Relaxed structures from a DFT study of SiC (P63mc); 6H polytype, in tension along [2-1-10]

They can include metastable forms, forms that only their symmetry keeps from distorting, and reference structures, such as a clean host or a free molecule. Many lattices were held, and may come from another functional.

The crystal (SiC), relaxed in RPBE with its tensile strain held at 32.5% and its other strains free:
{"group": "Cmc2_1", "cell": {"a": 4.119, "b": 4.915, "c": 14.618}, "sites": [["C", "4a", 0, 0.1025, 0.8727], ["C", "4a", 0, 0.2868, 0.5419], ["C", "4a", 0, 0.3053, 0.207], ["Si", "4a", 0, 0.0748, 0.0016], ["Si", "4a", 0, 0.2612, 0.3334], ["Si", "4a", 0, 0.3338, 0.6685]]}

The crystal (SiC), relaxed in RPBE with its tensile strain held at 37.5% and its other strains free:
{"group": "Cmc2_1", "cell": {"a": 4.274, "b": 4.803, "c": 14.467}, "sites": [["C", "4a", 0, 0.1223, 0.8723], ["C", "4a", 0, 0.2745, 0.5416], ["C", "4a", 0, 0.3027, 0.2066], ["Si", "4a", 0, 0.0949, 0.0021], ["Si", "4a", 0, 0.2493, 0.3338], ["Si", "4a", 0, 0.329, 0.6686]]}
